Computed values

Calculations on a V$_{As}^{×}$ center (site 2 of 3) in InGa$_{7}$P$_{2}$As$_{6}$ [Cmm2] (32-atom simulation cell, with respect to the elemental phases) with LDA (remark: doubtful: it includes the strain energy of another functional's geometry) yield a defect formation energy of 2.82 eV. Calculations on a Pd$_{S}^{×}$ center in Pd$_{3}$Ag$_{2}$S [P4$_{1}$32] (24-atom simulation cell, with respect to the elemental phases) with GGA-PBEsol yield a defect formation energy of 2.54 eV. Calculations on a Sn$_{Ca}^{×}$ center in Ca$_{2}$AgGa$_{6}$Sn [P$\bar{4}$m2] (30-atom simulation cell, with respect to the elemental phases) with PET-MAD-S 1.6 (machine-learned potential) yield a defect formation energy of 2.87 eV. With HSE, we obtain for a V$_{Se}^{×}$ center (site 1 of 4) in Sn$_{3}$Ge$_{5}$Se$_{5}$Te$_{3}$ [Cm] (32-atom simulation cell, with respect to the elemental phases) (remark: doubtful: it includes the strain energy of another functional's geometry) a defect formation energy of 2.07 eV. Calculations on a neutral Se-on-S antisite in Ga4Se3S [C2/m] (32-atom cell, from the pure elements) with HSE06+D3(BJ) (remark: doubtful: it includes the strain energy of another functional's geometry) yield a defect formation energy of 0.29 eV. With SevenNet-l3i5+D3(BJ) (machine-learned potential), we obtain for a V$_{Te}^{×}$ center in ZrTeSe$_{4}$ [C2/m] (36-atom simulation cell, with respect to the elemental phases) (remark: doubtful: the cell, or its vacuum, may be too small for this result) a defect formation energy of 1.11 eV. With LDA, we obtain for a neutral Al-on-Zr antisite (site 1 of 2) in Zn3Al2Zr3N8 [Cm] (32-atom cell, from the pure elements) (remark: doubtful: it includes the strain energy of another functional's geometry) a defect formation energy of 2.17 eV. With PET-OMat-S (machine-learned potential), we obtain for an Ag$_{Sc}^{×}$ center in Mg$_{2}$Sc$_{2}$Ag$_{3}$Zn [P$\bar{4}$m2] (32-atom simulation cell, with respect to the elemental phases) a defect formation energy of 1.05 eV.